First-principles data

We ran r²SCAN+rVV10 on a single Ru adatom at an A step (with a square microfacet) of Cu(111) (remark: this method missed its lab check on metal adatoms; one such structure, met by chance) and found that its E_ads (free-atom reference) after it has entered or rearranged the surface is -4.887 eV.
When a Ga atom (bonded to 4 O; 2.89 Å from the defect) at an O vacancy (charge +2; the missing O was bonded to 1 In, 1 Ga and 2 Zn; nearest metals Zn at 2.3 Å, In at 2.7 Å, Zn at 2.7 Å, Ga at 2.9 Å and Ga at 3.3 Å) in non-crystalline In–Ga–Zn oxide with [In]:[Ga]:[Zn] = 3:1:2 is calculated with r²SCAN (remark: such values missed their lab check; a learned potential made the glass), the ⁷¹Ga C_Q is 19.0 MHz and the asymmetry parameter of the nuclear quadrupole interaction is 0.26.
When a recoiling O atom in Al2O3 (corundum structure, bonded to 4 Al, 190-atom cell at 0 K, kicked along [-0.77 -0.23 1 0.05], 53° from pointing at a bonded neighbour, on a line that passes 0.6 Å from the O atom 2.5 Å ahead) is calculated with r²SCAN molecular dynamics (remark: this method missed its lab check in oxides; from the kinematics of one head-on collision with a free atom), the threshold H ion energy for any lasting displacement damage is 106 eV, the threshold He ion energy for any lasting displacement damage is 37.0 eV, the threshold B ion energy for any lasting displacement damage is 24.6 eV, the threshold F ion energy for any lasting displacement damage is 23.9 eV, the threshold Ar ion energy for any lasting displacement damage is 29.0 eV and the threshold As ion energy for any lasting displacement damage is 40.9 eV.
We ran HSE06-D3(BJ)//r²SCAN+rVV10 with a CCSD(T) cluster correction on the reaction Si2H6(g) → Si2H5* + H* (dissociative adsorption) at the two atoms of one dimer (bare Si and bare Si) on Br-terminated Si(001)-(2×1) except at the reaction site (cell cross-section 2.36 nm² parallel to the surface) (remark: r2SCAN+rVV10 missed its lab check on barriers) and found that its forward reaction barrier from the adsorbed state is 0.28 eV, its transition-state energy relative to the separated reactants is -0.36 eV, its reverse reaction barrier is 2.12 eV and its Ea,overall (largest energy increase from any state to a later one) is 0.28 eV.
We ran optB88-vdW//rev-vdW-DF2 on the reaction Ru(Me-amd)2* + O* → Ru(Me-amd)* + CH3NC(CH3)(O)NCH3* on Ru(0001) (Me-amd: N,N'-dimethylacetamidinate) (remark: the same calculation in rev-vdW-DF2 missed its lab check; the saddle is only one stage's, and another may be higher; the barrier may be too low, as DFT didn't follow the whole path; DFT didn't follow the whole path) and found that its activation energy relative to the separately adsorbed reactants is 2.24 eV.
When gaseous In(O2CH) (name: (formato)indium) is calculated with ωB97M-V//ωB97X-D3(BJ), the cation relaxation energy (E_relaxed − E_neutral geometry) is -0.18 eV and the change in anion energy upon geometry optimization from the neutral structure is -0.06 eV.
When gaseous Te(SiMe3)Cl⁻ (doublet, anion of: chloro(trimethylsilyl)tellurium) is calculated with ωB97X-D3(BJ), the Te partial atomic charge (Hirshfeld) is -0.27 e, the Hirshfeld charge on the trimethylsilyl ligand is -0.21 e, the Cl partial atomic charge (Hirshfeld) is -0.52 e, the Hirshfeld atomic spin population of tellurium is 0.70, the Hirshfeld spin population on the trimethylsilyl ligand is 0.06 and the Hirshfeld atomic spin population of chlorine is 0.25.
When the gas-phase dissociative electron attachment e⁻ + Au(PF3) → Au + PF3⁻ is calculated with ωB97M-V//ωB97X-D3(BJ) (remark: not checked against measurements), the 0 K thermochemical limit for the reaction is 0.98 eV.
When Ta on Mo's site beside a vacancy of Se in free-standing monolayer 2H-MoSe2 is calculated with HSE06, the favored charge state with the Fermi energy at the gap centre is -1 e, the most positive thermodynamically stable charge is 0.00 e and the minimum stable defect charge q_min is -1 e.
When the reaction Al-O + NH3 → Al-NH2 + H-O of one molecule with one Al-O bond in a-Zr2Al2O7 (one site chosen for a low-lying TS, bond length 1.83 Å, attacked Al neighbors: 5 O, leaving O neighbors: 2 Al + 1 Zr, angles to the bond: 111°, 127°) is calculated with r²SCAN+rVV10 (remark: not checked against measurements; a learned potential made the glass; the search is unsure in glasses with a metal), the insertion energy of the intact molecule from the gas phase to a site beside the bond in the empty glass is -0.33 eV.
We ran ωB97M-V/SMD//B3LYP-D4 with no outer waters on the aqueous conversion of [Cu(C2F3O2)(H2O)3] (distorted tetrahedral, singlet, ligand bound by 1 carboxyl O) to [Cu(C2F3O2)(H2O)2] (T-shaped, singlet, ligand bound by 1 carboxyl O) (balanced by liquid water; ligand, in any protonation state: trifluoroacetate) (remark: not checked against measurements) and found that its ΔG° at 25 °C is -8.1 kJ mol⁻¹.
When a Si atom (bonded to N and 3 C; one of 4 alike) of gaseous bis(bis(trimethylsilyl)amido)tin (Sn(hmds)2) (molecule in vacuo) is calculated with r²SCAN ΔSCF on r²SCAN+rVV10 geometries, the Si 2p3/2 binding energy (referenced to the vacuum level, calibrated to one measured line) is 105.59 eV, the Si 2p3/2 binding energy shift relative to Si bonded to 4 H in gas-phase SiH4 is -1.51 eV, the ΔBE_initial(Si 2p3/2) vs. Si bonded to 4 H in SiH4(g) is -0.52 eV and the Si 2p3/2 BE shift due to final-state effects, referenced to Si with 4 bonded H neighbors in SiH4 vapor is -0.99 eV.
When the Si-terminated fluorite CoSi2(111) / about 5 Å of melt-quenched TaN / Si-terminated fluorite CoSi2(111) junction (lowest-energy of 3 small samples, listed bottom to top, close-packed rows parallel, both leads aligned) is calculated with PBEsol (remark: the same calculation in r2SCAN missed its lab check; a learned potential made the glass; the film has reacted with the leads), the rigid-separation work at the weakest cleavage plane is 3.52 J/m^2, the work of separation after relaxation at the weakest rigid cleavage plane is 2.52 J/m^2, the rigid work of separation (between the lower CoSi2 and the TaN) is 3.52 J/m² and the rigid work of separation (between the TaN and the upper CoSi2) is 4.29 J/m².
When one Re atom on a perfect, vacancy-free 1T-HfSe2 ML sheet (freestanding) (at the top of the penetration barrier) is calculated with r²SCAN+rVV10, the ΔE_def(sheet) is 3.95 eV.
We ran PBEsol on r²SCAN geometries on one extra Ru atom in 7% F fluorosilicate glass (SiOF) (midgap Fermi level) (remark: not checked against measurements; the glass is a bond-switching model) and found that its ground-state charge state is 0.00 e.
When Al(N(CH3)2)2(ad) + ScI3(ad) → Al(N(CH3)2)2I(ad) + ScI2(ad) on Al3Sc(111) (Al/Sc-terminated) is calculated with optB88-vdW//rev-vdW-DF2 (remark: the same calculation in rev-vdW-DF2 missed its lab check), the activation energy relative to the separately adsorbed reactants is 0.92 eV.
We ran PBE0-D3(BJ)//ωB97X-D3(BJ) on the gas-phase ion-pair dissociation e⁻ + InH2Cl → InHCl⁺ + H⁻ + e⁻ (remark: not checked against measurements) and found that its 0 K thermochemical limit for the reaction is 9.61 eV.
When the band of the umbrella of CH3 bonded to N (4 modes per cell) at the reacting site after the step O-H* + HfCp(NMe2)3 → O-Hf(C5H5)(NMe2)2* + HNMe2 on hydroxylated (101) face of α-cristobalite SiO2 with 4.9 OH nm⁻² present as single silanols (cell covering 1.6 square nanometres) is calculated with PBEsol (remark: not checked against measurements; the product may have lower forms; rough, from few k-points), the IR intensity per cell summed over both in-plane directions is 12 km/mol.
When the transformation of H2O2 plus InCl2(AsH2)(H2O) into H2O plus InCl2(OAsH2)(H2O) under aqueous conditions (non-ionized species at 1 mol·L⁻¹ in pure water, solvent not modeled explicitly) is calculated with LC-ωPBE-D3(BJ)/SMD//B3LYP-D4 (remark: checked against only a few measurements), the G(products) − G(reactants) at 25 °C is -266.3 kJ mol⁻¹.
When COOH adsorbed on the Mo (321) facet is calculated with rev-vdW-DF2 (remark: this method missed its lab check), the E_form (ref. H2O(g), CH4(g), H2(g)) is 0.37 eV.
When an isolated neutral Kr–La atom pair (state: lowest found, energy reference: free atoms) is calculated with scalar-relativistic ωB97M-V (remark: not checked against measurements), the interaction energy at a separation of 2.4 Å is 2.005 eV, the interaction energy at a separation of 2.6 Å is 0.923 eV, the interaction energy at a separation of 2.8 Å is 0.413 eV, the interaction energy at a separation of 3 Å is 0.189 eV, the interaction energy at a separation of 3.25 Å is 0.081 eV and the interaction energy at a separation of 3.5 Å is 0.040 eV.
We ran transition-state theory on r²SCAN-D4//PBE0-D3(BJ) on the gas-phase reaction Mg(nPr)2 → MgH(nPr) + propene (remark: not checked against measurements) and found that its log10 of the high-pressure-limit unimolecular rate constant k∞ in s⁻¹ at 200 °C is 0.9, its log10 of the high-pressure-limit unimolecular rate constant k∞ in s⁻¹ at 300 °C is 3.1 and its log10 of the high-pressure-limit unimolecular rate constant k∞ in s⁻¹ at 400 °C is 4.7.
When an isolated neutral He–I atom pair (lowest-energy electronic solution found) is calculated with scalar-relativistic r²SCAN, the ΔE from the lowest to the next-lowest electronic configuration found at R = 2.2 Å is 0.61 eV, the ΔE from the lowest to the next-lowest electronic configuration found at R = 2.4 Å is 0.35 eV, the ΔE from the lowest to the next-lowest electronic configuration found at R = 2.6 Å is 0.20 eV, the ΔE from the lowest to the next-lowest electronic configuration found at R = 2.8 Å is 0.11 eV and the ΔE from the lowest to the next-lowest electronic configuration found at R = 3 Å is 0.06 eV.
We ran r²SCAN + a Boltzmann size-effect model on L21 Cu2TiAl (monocrystalline with (110) top facet, current flow along [1-10], zero surface specularity) (remark: not checked against measurements; its bulk resistivity comes from a calculation that missed its lab check) and found that its ρ_film (5 nm, 295 K) is 28.5 uOhm cm, its ρ_film (10 nm, 295 K) is 21.9 uOhm cm and its ρ_film (20 nm, 295 K) is 18.4 uOhm cm.
We ran r²SCAN on Y-doped wurtzite AlN with Y on 8.33% of cation sites, filling adjacent (0001) planes one after another (relaxed lattice, Al44Y4N48 simulation cell) and found that its open-circuit longitudinal sound velocity along the c axis is 10.12 km/s.
When Zn and Zr co-doped wurtzite AlN (8.33% and 8.33% of cation sites, respectively) (no applied stress, one SQS realization with cell contents Al40Zn4Zr4N48) is calculated with r²SCAN+rVV10, the average Born effective charge of N perpendicular to the c axis is -2.62 e and the mean Born dynamical charge of N along [0001] or [001] (c axis) is -2.81 e.
We ran transition-state theory on PBEsol with r²SCAN+rVV10's prefactor on a single Nb atom adsorbed on a two-monolayer pseudomorphic Nb film on Ta(110) (remark: not checked against measurements; functionals disagree on its spin; the added element's arrangement is assumed) and found that its jump rate per path along the easiest diffusion direction at 25 °C is 6.9e+07 s⁻¹, its jump rate per path along the easiest diffusion direction at 100 °C is 5.3e+08 s⁻¹, its jump rate per path along the easiest diffusion direction at 250 °C is 5.3e+09 s⁻¹ and its jump rate per path along the easiest diffusion direction at 400 °C is 1.9e+10 s⁻¹.
We ran r²SCAN+rVV10 on Ga0.75Sc0.25N (wurtzite), Al content 50% of cation sites (no applied stress, one SQS realization with cell contents Al24Sc12Ga12N48) and found that its average Born effective charge of N perpendicular to the c axis is -2.72 e and its mean Born dynamical charge of N along [0001] or [001] (c axis) is -2.88 e.
When a Zn atom (bonded to 4 O; 3.62 Å from the defect) at an O vacancy (charge 0; the missing O was bonded to 1 Ga and 2 Zn; nearest metals Ga at 1.6 Å, Zn at 1.6 Å, Zn at 1.7 Å, Zn at 3.2 Å and Ga at 3.3 Å) in gallium zinc oxide (amorphous, 1 Ga per 5 Zn) is calculated with HSE06 on r²SCAN geometries (remark: such values missed their lab check; a learned potential made the glass), the ⁶⁷Zn quadrupole coupling C_Q (eQV_zz/h) is 23.7 MHz.
When the gas-phase protolysis Ru(dmpd)2 + HCOOH → Ru(HCOO)(dmpd) + Hdmpd (Hdmpd: 2,4-dimethyl-1,3-pentadiene, dmpd: 2,4-dimethylpentadienyl) is calculated with ωB97X-D3(BJ), the activation entropy ΔS‡ at 298 K and 1 bar for the singlet pathway from isolated reactants is -176.0 J/(mol K) and the ZPE(TS) − ΣZPE(isolated reactants) for the singlet path is -9.1 kJ mol⁻¹.
When the gas-phase dissociative ionization e⁻ + HfCl4(NH3) → HfCl3(NH3)⁺ + Cl + 2 e⁻ is calculated with B2GP-PLYP-D3(BJ)//ωB97X-D3(BJ) (remark: not checked against measurements), the 0 K thermochemical limit for the reaction is 11.03 eV.
We ran r²SCAN-D4//ωB97X-D3(BJ) on the gas-phase dissociative ionization e⁻ + InCl(NEtMe) → In(NEtMe) + Cl⁺ + 2 e⁻ (remark: not checked against measurements) and found that its 0 K thermochemical limit for the reaction is 15.67 eV.